Task: estimate the DFT-PBEsol result for C<sub>2</sub>CsCu (space group P4/mmm, no. 123).
Answer: E<sub>f</sub> 0.4 eV per atom

Q: What does DFT-PBEsol give for Ti2FeN (space group P63/mmc)?
A: The average DOS within approximately ±0.2 eV of the Fermi level is 0.565 states/eV per atom, the spin polarisation near the Fermi level is 11.93 %, the largest local spin magnetic moment μ<sub>spin</sub> is 0.823 μ_B, the M<sub>orb</sub> for the most magnetic atomic species is 0.022 μ_B, the G<sub>VRH</sub> is 77.19 GPa and the polycrystalline Young's modulus (Hill) is 203.5 GPa.